At the r2SCAN level, a neutral As-on-In antisite (site 6 of 7) in In7GaP3As5 [P1] (32-atom cell) shows an average displacement of first-nearest-neighbor atoms away from the defect site of -0.015 Å and a largest atomic shift in the host crystal of 0.039 Å. According to r²SCAN+SOC, a neutral missing Pd atom (v_Pd) in tetragonal Pt6PdSn [P4/mmm, tetragonal] (periodic cell with 32 atoms) has a DOS near EF (about ±0.4 eV) of 0.920 states/eV per atom. According to SCAN+rVV10, orthorhombic ScGaAl2N4 [Cmmm, orthorhombic] has a calculated largest spacing between adjacent energy levels near the Fermi level of 2.596 eV and a calculated occupied-unoccupied gap of 2.596 eV. According to r2SCAN, Se incorporated on the S sublattice (Se_S) (site 1 of 3) in monoclinic Rb2SiS3 [C2/m, monoclinic] (dopant: Se, 16.7%) has a calculated largest spacing between adjacent energy levels near the Fermi level of 2.985 eV and a calculated occupied-unoccupied gap of 2.985 eV. At the HSE06 level, a (1 0 0)-oriented surface of stannite Ag2CdGeSe4 (film 5.9 angstroms in thickness) shows an E_vac − E_VBM of 6.13 eV. According to r2SCAN, a neutral Ga vacancy in V3GaN [Cmcm] (30-atom cell) has an average displacement of first-nearest-neighbor atoms away from the defect site of -0.088 Å and a largest atomic shift in the host crystal of 0.156 Å. According to HSE06, the (010) surface of Ga2BP3 [Cm] (16.3 Å film) (remark: doubtful: it includes the strain energy of another functional's geometry) has a surface energy σ of 0.87 J m⁻². According to AM05, orthorhombic BaSrCa2Zn2N4 [Amm2, orthorhombic] has an electron effective mass m* of 0.36 mₑ. At the r2SCAN level, Co incorporated on the Fe sublattice (Co_Fe) (next to 8 Fe) in cubic Fe3Ir [Fm-3m, cubic] (1 of 24 replaced) shows a ΔE_sub of -0.30 eV. At the HSE06 level, a (1 0 0)-oriented surface of orthorhombic BeHgZnS3 [Imm2, orthorhombic] (film 7.4 angstroms in thickness) shows an average nearest-neighbor distance ⟨dNN⟩ of 2.218 Å, a slab thickness d between the centres of the outermost atoms of 6.264 Å and a shortest interatomic distance of 2.044 Å. According to LDA, a neutral interstitial C atom (C_i) in tetragonal Ti8Sn [I4/mmm, tetragonal] (periodic cell with 27 atoms) has a DOS near EF (about ±0.4 eV) of 1.252 states/eV per atom. At the PBEsol+D3 level, a (11-20)-oriented surface of rhombohedral NaLuPo2 [R-3m, rhombohedral] (film 8.8 angstroms in thickness) (remark: doubtful: it includes the strain energy of another functional's geometry) shows a surface energy σ of 0.70 J m⁻². According to r2SCAN, a neutral interstitial C atom (C_i) in triclinic Ba8SrPt4 [P-1, triclinic] (periodic cell with 26 atoms) has a DOS near EF (about ±0.4 eV) of 0.631 states/eV per atom. At the LDA level, the neutral Sb self-interstitial (Sb_i) in tetragonal Au5SiSb [P4/mmm, tetragonal] (periodic cell with 28 atoms) shows a DOS near EF (about ±0.4 eV) of 0.317 states/eV per atom. At the HSE06 level, In substituting for Zn in MnZnTi2O6 [R3] (1 in 4) shows a calculated largest spacing between adjacent energy levels near the Fermi level of 2.503 eV, a calculated occupied-unoccupied gap of 0.432 eV and a largest local spin magnetic moment μ_spin of 4.327 Bohr magnetons. According to HSE06, a (1 0 1)-oriented surface of tetragonal Ti2MoGe2 [P4/mbm, tetragonal] (film 12.3 angstroms in thickness) has a DOS near EF (about ±0.2 eV) of 0.408 states/eV per atom.